{"formula": "Ho2Ge2O7", "sg": "P41212", "xc": "r²SCAN", "density [g/cm3]": 6.88, "energy relative to the most stable decomposition products [meV atom⁻¹]": 12}
{"formula": "K2NbVO6", "sg": "Cm", "xc": "r²SCAN", "volume per atom [Å3/atom]": 13.5}
{"formula": "P5S", "sg": "Imm2", "xc": "Slack's formula on r²SCAN's elastic constants", "κL (Slack, 300 K) [W/(m·K)]": 3.3}
{"formula": "Be2Os(CN)6", "sg": "P-3m1", "xc": "r²SCAN+rVV10", "magnetic moment per atom [μ_B/atom]": 0.00}
{"formula": "GeSb2O6", "sg": "P312", "case": "no spin", "xc": "r²SCAN+rVV10", "ΔEf [eV per atom]": -1.58}
{"formula": "LiYZnN2", "sg": "P3m1", "xc": "DD-r²SCANH with spin-orbit coupling", "bandgap difference (lowest direct − fundamental, DD-r2SCANH) [eV]": 0.00}
{"formula": "Sr2Hg", "sg": "I4/mmm", "xc": "PBEsol with the coupling to phonons", "electronic specific heat coefficient γ [mJ/(mol K²)]": 6.39}
{"formula": "Tl3NbTe4", "sg": "I-43m", "case": "gap: HSE06, wavelength: 589, thickness: 500", "xc": "r²SCAN+rVV10 with independent particles and HSE06's gap, at 589 nm", "index of refraction at 589 nm": 4.25, "Δn(589 nm)": 0.000}
{"formula": "malayaite (CaSnSiO5)", "xc": "r²SCAN", "density [g/cm3]": 4.52, "energy relative to the most stable decomposition products [meV atom⁻¹]": -3, "E_coh per atom [eV per atom]": 5.78, "experiment": "density 4.3 g/cm³ (malayaite)"}
{"formula": "CsClF2", "sg": "R-3m", "xc": "the Bethe-Salpeter equation (on r²SCAN's bands)", "lowest singlet exciton binding energy from the Bethe–Salpeter equation [eV]": 3.872, "energy separation from S1 to the first bright excitonic state [meV]": 2190, "splitting between the lowest singlet and the first non-dark singlet [meV]": 2190, "total oscillator strength of the first bright excitonic transition [per nm³]": 0.20, "f_osc (first bright exciton, optimal polarization) [per nm³]": 0.3, "singlet–triplet exchange splitting of the lowest exciton [meV]": 911.7}
{"formula": "HfGeTe4", "sg": "Cmc2_1", "xc": "r²SCAN+rVV10 with independent particles and G0W0's gap, where absorption reaches 1 per μm", "remark": "by direct transitions alone, 0.36 eV above the indirect gap", "optical absorption edge taken at α = 1 μm⁻¹ [eV]": 1.21}
{"formula": "Lu3ScTe6", "sg": "C2/m", "xc": "r²SCAN", "density [g/cm3]": 6.87, "E_coh per atom [eV per atom]": 4.58}